Computed values

crystal & symmetry & case & functional & remark & D(E) averaged from about 0.2 eV below to about 0.2 eV above E$_{F}$ [states/eV per atom] \\
\hline
Li2Ag5 & C2/m & (100) surface, 9.6 Å film & DFT (PBEsol) & - & 0.304 \\
Si2GeSn & P3m1 & - & DFT (LDA) & doubtful & 0.047 \\
Pd3Zn & P63/mmc & (0001) surface, 6.8 Å film & DFT (PBEsol) & - & 1.171 \\
Pd & - & slab model of the (110) surface, roughly 8 Å in thickness, outermost Pd sites occupied by Ag & optB88-vdW & - & 1.257 \\